Calculated properties

HfSi4C5 [Cm] by PBEsol -> mean Hf-site bond distance (CN = 4) 2.340 angstrom